Simulation summary

Cs2AgNbS4 (Fddd) by r²SCAN and r²SCAN+rVV10 => ε_inf 3.93, ionic permittivity 2.48, refractive index 1.98, Δn 0.280, reflectance R (hν < Eg) 0.109, electronic polarizability 29.9 Å³ per formula unit
MgScO(BO3) (Pmc21) by HSE06 => ε_inf 3.15, refractive index 1.77, Δn 0.061, reflectance R (hν < Eg) 0.078, electronic polarizability 7.14 Å³ per formula unit
Na2PdO3 (C2/m) by r2SCAN => ε_inf 5.57, ionic permittivity 4.81, refractive index 2.36, Δn 0.629, reflectance R (hν < Eg) 0.164, electronic polarizability 9.52 Å³ per formula unit
Mn5VO8 (C2/m) by HSE06 => ε_inf 4.65, refractive index 2.16, Δn 0.033, reflectance R (hν < Eg) 0.134, electronic polarizability 21.2 Å³ per formula unit
Ca2RhSbO6 (P21/c) by r2SCAN => ε_inf 5.71, ionic permittivity 8.20, refractive index 2.39, Δn 0.045, reflectance R (hν < Eg) 0.168, electronic polarizability 17.1 Å³ per formula unit
Ba2BiSbO6 (R-3) by HSE06 => ε_inf 4.65, refractive index 2.16, Δn 0.027, reflectance R (hν < Eg) 0.134, electronic polarizability 20.6 Å³ per formula unit
Ba6TeSe5 (C2/m) by r²SCAN and r²SCAN+rVV10 => ε_inf 4.91, ionic permittivity 7.14, refractive index 2.22, Δn 0.001, reflectance R (hν < Eg) 0.143, electronic polarizability 60.4 Å³ per formula unit
Ba3Mn2TiO9 (P63/mmc) by HSE06 => ε_inf 5.52, refractive index 2.35, Δn 0.170, reflectance R (hν < Eg) 0.162, electronic polarizability 27.3 Å³ per formula unit
C2H10F10N2Np2 (C2/c) by HSE06 => ε_inf 2.56, refractive index 1.60, Δn 0.039, reflectance R (hν < Eg) 0.053, electronic polarizability 19.7 Å³ per formula unit
Mn2SnF8 (C2/m) by HSE06 => ε_inf 2.33, refractive index 1.53, Δn 0.026, reflectance R (hν < Eg) 0.043, electronic polarizability 10.2 Å³ per formula unit
Ba2Y2O5 (P4/mmm) by HSE06 => ε_inf 3.71, refractive index 1.93, Δn 0.016, reflectance R (hν < Eg) 0.100, electronic polarizability 18.4 Å³ per formula unit
AgCrTiS4 (Cm) by HSE06 => ε_inf 10.0, refractive index 3.17, Δn 0.602, reflectance R (hν < Eg) 0.270, electronic polarizability 23.7 Å³ per formula unit